LAK on r2SCAN+rVV10 geometries run on Tc-doped 2H-WSe2 (P63/mmc) with 4.17% of W sites substituted (6.7×10²⁰ cm⁻³), bulk layered crystal, periodic array of neutral dopants, at the undoped r2SCAN+rVV10 lattice, site symmetry mm2, no spin-orbit coupling (remark: not checked against measurements; another form is close in energy, and other methods may prefer it) finished: calculated average energy of the spin-majority Tc d gap state, referenced to the valence-band maximum = 0.66 eV, calculated bottom of the majority-spin Tc d level in the gap, above the valence band edge = 0.54 eV, calculated majority-spin Tc d gap-level top, E − E_VBM = 0.72 eV, occupation of the Tc d level in the gap, majority spin = 100 %, PDOS weight on Tc of the majority-spin Tc-d in-gap state = 31 %